Calculated properties

| crystal | case | functional | remark | result |
|---|---|---|---|---|
| Si(001)-(2×1) with all other surface sites capped by H | reaction SiH2Cl2(g) → SiH2Cl* + Cl* (dissociative adsorption) at neighbouring atoms of two dimers in one row (bare Si and bare Si), A = 2.36 nm² per surface cell | HSE06-D3(BJ)//r²SCAN+rVV10 | r2SCAN+rVV10 missed its lab check on barriers | activation energy with respect to the adsorbed reactant 0.29 eV; ETS − E(separated reactants) -0.26 eV; Ea,rev 2.48 eV; effective energy barrier (largest climb from any state to any later state on the path) 0.29 eV |
| monolayer MoS2 | etch step Cl2(g) → Cl (held as an anion, near the surface but with no covalent bond to it) + Cl (on 1 S) (Cl2 breaking its Cl-Cl bond), surface area of 1.40 nm² per cell | RPBE//r²SCAN+rVV10 | not checked against measurements; a lower path may exist | reaction barrier with respect to the adsorbed reactant 1.64 eV; ETS − E_separated reactants 1.67 eV; reverse reaction barrier 0.20 eV; overall activation barrier (maximum energy increase from any state to a subsequent one) 1.67 eV |
| amorphous Si2N2O with 1.7 NH2, 3.4 OH and 3.4 NH per nm² | reaction O-H* + GeH4 → O-GeH3* + H2, 1.18 nm² cell | HSE06-D3(BJ)//r²SCAN+rVV10 | r2SCAN+rVV10 missed its lab check on barriers; its edge-sharing tetrahedra may be unusually reactive; one patch of a glass that a learned potential made; the slab has a lower form | energy barrier with respect to the adsorbed state 1.69 eV; energy of the transition state with respect to the separated reactants 1.34 eV |
| hydroxylated monoclinic HfO2(-111) surface with terminal and bridging OH densities of 2.3 and 2.3 nm⁻², respectively | reaction O-SiMe2(NMe2)* + H2O → O-SiMe2(OH)* + HNMe2 (co-reactant's ligand exchange; following O-H* + SiMe2(NMe2)2 → O-SiMe2(NMe2)* + HNMe2; the grafted Si is bonded to one O of the surface), A = 1.31 nm² per surface cell | rev-vdW-DF2//r²SCAN+rVV10 | r2SCAN+rVV10 missed its lab check on barriers; a higher saddle may lie on the way; the barrier may be largely the molecule's release from another site | activation energy with respect to the adsorbed reactant 2.13 eV; ETS − E(separated reactants) 1.01 eV; reverse activation energy from the adsorbed products 2.06 eV |
| SiO2(101) (α-cristobalite, 4.9 surface Cl/nm²) | reaction aniline → NHPh* + H* (by N-H scission, opening one of the surface's Si-O bonds), A = 1.63 nm² per cell | rev-vdW-DF2//r²SCAN+rVV10 | r2SCAN+rVV10 missed its lab check on barriers | energy barrier with respect to the adsorbed state 1.67 eV; energy of the transition state with respect to the separated reactants 1.29 eV |
| Si0.5Ge0.5(100)-(2×1) with the dangling bond of each dimer atom saturated by one H | reaction Ge-H* + SiH3Me → Ge-SiH2Me* + H2 (SiH3Me = methylsilane), A = 1.22 nm² per cell | optB88-vdW//r²SCAN+rVV10 | r2SCAN+rVV10 missed its lab check on barriers; one random arrangement of the alloy | energy barrier with respect to the adsorbed state 1.79 eV; energy of the transition state with respect to the separated reactants 1.45 eV |
| bare Rh(111) surface | reaction MoO2Cl2 → MoO2Cl* + Cl* (dissociative adsorption), A = 0.99 nm² per surface cell | r²SCAN+rVV10 | this method missed its lab check on barriers; no saddle was found; r2SCAN+rVV10's magnetism here may be an artefact | activation barrier from the start of the path 0.00 eV |
| amorphous Al2O3 with 7.2 OH per nm² | reaction OctSH → C8H17S* + H* (by S-H scission; OctSH = 1-octanethiol), 2.22 nm² cell | rev-vdW-DF2//r²SCAN+rVV10 | r2SCAN+rVV10 missed its lab check on barriers; one patch of a glass that a learned potential made; the slab has a lower form | energy barrier with respect to the adsorbed state 0.64 eV; energy of the transition state with respect to the separated reactants -0.53 eV |
| otherwise clean AlN(10-10) | reaction NH3(g) + H* → NH2* + H2(g) (exchange with a surface group; the molecule's H atom bonds to the surface group's H atom, and the rest of the molecule stays on the surface) at a surface Al atom, 1.23 nm² cell | RPBE//r²SCAN+rVV10 | not checked against measurements; a higher saddle may lie on the way; the barrier may be largely the molecule's release from another site; the saddle covers only a later part of the step; the saddle may be that of another motion | activation energy with respect to the adsorbed reactant 0.95 eV; ETS − E(separated reactants) -0.54 eV; reverse activation energy from the adsorbed products 0.03 eV; energetic span of the reaction path, desorption included (largest rise from any state to a later one) 0.96 eV |
| bare TiN(100) | reaction NMe3 → C3H8N* + H* (by C-H scission, on the surface's metal atoms; NMe3 = trimethylamine), 1.16 nm² cell | r²SCAN+rVV10 | this method missed its lab check on barriers | energy barrier with respect to the adsorbed state 1.90 eV; energy of the transition state with respect to the separated reactants 0.78 eV |
| RuAl(110) surface carrying 1.0 Cl atoms per nm² on its terrace | etch step *Al + *Cl → AlCl(g) (the Al is an adatom, and takes Cl from the terrace), surface area of 1.00 nm² per cell | r²SCAN+rVV10 | not checked against measurements; r2SCAN+rVV10's magnetism here may be an artefact | forward activation energy 0.47 eV; reverse activation energy from the adsorbed products 0.76 eV; effective barrier including desorption, defined as the largest rise from any state to a later state 3.49 eV |
| a-WO3 with 4.1 OH/nm² (W native oxide model) | reaction SiMe3(NMe2) → SiMe3* + NMe2* (SiMe3(NMe2) = (dimethylamino)trimethylsilane), A = 1.46 nm² per cell | optB88-vdW//r²SCAN+rVV10 | r2SCAN+rVV10 missed its lab check on barriers; one patch of a glass that a learned potential made | energy barrier with respect to the adsorbed state 0.92 eV; energy of the transition state with respect to the separated reactants -0.09 eV |
| Si(001)-(2×1) with all other surface sites capped by H | reaction Ge2H6(g) → GeH3* + GeH3* (dissociative adsorption; GeH3 goes to the Si atom and GeH3 to the C atom) at the two atoms of one dimer (bare Si and bare C), A = 2.36 nm² per surface cell | rev-vdW-DF2//r²SCAN+rVV10 | r2SCAN+rVV10 missed its lab check on barriers | activation energy with respect to the adsorbed reactant 0.50 eV; ETS − E(separated reactants) 0.11 eV; effective energy barrier (largest climb from any state to any later state on the path) 0.50 eV |
| clean Ge(001)-(2×1) surface, εxx = εyy = +1.5% | reaction SiH4(g) → SiH3* + H* (dissociative adsorption) at the two atoms of one dimer (bare Ge and bare Ge), A = 2.64 nm² per surface cell | RPBE//r²SCAN+rVV10 | r2SCAN+rVV10 missed its lab check on barriers | activation energy with respect to the adsorbed reactant 0.51 eV; ETS − E(separated reactants) 0.70 eV; Ea,rev 1.55 eV; effective energy barrier (largest climb from any state to any later state on the path) 0.70 eV |
| (0001)-oriented beta-Si3N4 with surface concentrations of 6.0 NH2/nm2 and 6.0 NH/nm2 | reaction N-SiH2Cl* + NH2 → N-SiHCl* + NH3 (hydrogen abstraction by a radical; following N-H* + SiH2Cl2 → N-SiH2Cl* + HCl; the grafted Si is bonded to one NH of the surface), in-plane supercell area of 1.50 nm² | rev-vdW-DF2//r²SCAN+rVV10 | not checked against measurements | ΔE‡ relative to the adsorbed reactants -0.03 eV; barrier height measured from the separated reactants -0.27 eV; reverse activation energy relative to the adsorbed products 0.91 eV; overall barrier for reaction and desorption, taken as the largest uphill energy difference from any earlier to any later state 0.22 eV |
| Cu(100) with 3.9 Br per nm² on its terrace | etch step *CuBr + *Br → CuBr2(g) (the Cu is an adatom, and takes Br from the terrace), 1.01 nm² cell | rev-vdW-DF2//r²SCAN+rVV10 | not checked against measurements | forward activation energy 0.02 eV; reverse activation energy from the adsorbed products 0.14 eV |
| amorphous MoO3 with 4.1 OH per nm² (a model of molybdenum's native oxide) | reaction HfCp(NMe2)3 → Hf(C5H5)(NMe2)2* + NMe2* (HfCp(NMe2)3 = (cyclopentadienyl)tris(dimethylamido)hafnium), 1.46 nm² cell | rev-vdW-DF2//r²SCAN+rVV10 | r2SCAN+rVV10 missed its lab check on barriers; a lower path may exist; an electron probably moves on adsorption; one patch of a glass that a learned potential made; the path was followed in a higher electronic state | energy barrier with respect to the adsorbed state 0.56 eV |
| bare Ru(0001) | reaction Si(nPr)Cl3 → SiC3H7* + Cl* + Cl* + Cl* (Si(nPr)Cl3 = trichloro(propyl)silane), 1.01 nm² cell | rev-vdW-DF2//r²SCAN+rVV10 | r2SCAN+rVV10 missed its lab check on barriers | energy barrier with respect to the adsorbed state 0.59 eV; energy of the transition state with respect to the separated reactants -0.24 eV |
| a-InGaZnO4 surface, OH coverage 6.9 nm⁻² | reaction O-Mg(C5H5)* + H2O → O-Mg(OH)* + CpH (co-reactant's ligand exchange; following O-H* + MgCp2 → O-Mg(C5H5)* + CpH; the grafted Mg is bonded to one O and one OH of the surface), A = 1.16 nm² per surface cell | RPBE//r²SCAN+rVV10 | r2SCAN+rVV10 missed its lab check on barriers; one patch of a glass that a learned potential made | activation energy with respect to the adsorbed reactant 0.17 eV; ETS − E(separated reactants) 0.12 eV; reverse activation energy from the adsorbed products 0.29 eV; energetic span of the reaction path, desorption included (largest rise from any state to a later one) 0.17 eV |